[LDA+U] Ba3MnSn2O9 [P-3m1]: maximum atom-resolved spin moment = 3.002 μB
[PBEsol] Nb3Si2 [P4/mbm]: V/N = 15.6 Å^3/atom
[PBEsol] Pb3SeTe2 [Immm]: V/N = 31.7 Å^3/atom
[r2SCAN] NbPtSi [Pnma], (001) surface, 7.4 Å slab: mean nearest-neighbor separation = 2.492 Å, slab thickness d between the centres of the outermost atoms = 5.859 Å, minimum atomic pair distance r_min = 2.388 Å
[HSEsol] Ba3OsRu2Rh3P6 [F222]: N(E) within ~0.4 eV of EF = 0.290 states/eV per atom, energy of mixing ΔE_mix (reference states: BaRuRhP2 and BaOsRhP2, both in space group I-4m2) = -1.876 meV atom⁻¹
[r2SCAN] Sc4S3 [Cmmm], neutral Sc-site vacancy (4-fold site), periodic cell with 28 atoms: average displacement of first-nearest-neighbor atoms away from the defect site = -0.029 Å, largest displacement magnitude among host-lattice atoms = 0.060 Å
[r2SCAN+D3(BJ)-ATM] BaRuV2O8 [P-3m1], (10-10) surface, 14.3 Å film: workfunction = 4.71 eV
[HSE06] VGa2Al8 [P-1]: N(E) within ~0.4 eV of EF = 0.317 states/eV per atom
[r2SCAN] Ag2Cu2O3 [C222]: total spin magnetic moment of the cell = 7.957 μB, maximum atom-resolved spin moment = 0.644 μB
[LDA] RuIr2Cu2Al4 [C2]: N(E) within ~0.4 eV of EF = 0.651 states/eV per atom
[SevenNet-0 (machine-learned potential)] V4CrMn3 [P4/mmm]: lowest zone-center optical phonon frequency (negative if imaginary) = -37.81 cm^-1
[SevenNet-0+D3(BJ) (machine-learned potential)] Zn2CdHgTeSe3 [Cm]: shear modulus (VRH average) = 12.44 GPa, isotropic Young's modulus in the Voigt–Reuss–Hill (VRH) scheme = 34.53 GPa, maximum phonon frequency at Γ (simulation cell) = 191.7 cm^-1, energy of mixing ΔE_mix (reference states: Zn2CdHgSe4 and Zn2CdHgTe4, both in space group I-42m) = 6.687 meV atom⁻¹, ν_VRH = 0.388, longitudinal wave speed cL in a polycrystal = 3.321 km s⁻¹